Calculated properties

With DFT (PBE), we obtain for Ir1 Re3 (I4/mmm) ((001) plane strained biaxially by -2%) an electronic DOS in a window of about ±0.2 eV centered on the Fermi energy of 0.726 states/eV per atom, a mean magnitude of the group velocity on the Fermi surface of 5.773 10⁵ m/s, a strain energy per atom of 25.84 meV/atom and an average in-plane stress (σxx + σyy)/2 (tensile > 0) of -14.40 GPa.